Simulation summary

Sr2P2Se6 (space group P21/c)
functional: r2SCAN+rVV10
magnetic moment per atom: 0.00 μB per atom